formula  symmetry  theory  remark  result  expt.
NiTiO₃  R3̄  r2SCAN  -  largest spin moment on one atom 1.651 μB; energy relative to the R32 order with 88% unlike pairs -27.44 meV/atom  NiTiO3 (ilmenite, R-3): ordered moment 2.25 μB (for Ni)
Ba₂Co₃Sb₂O₂  I4/mmm  rMS-RPBEl  doubtful  largest spin moment on one atom 1.759 μB  -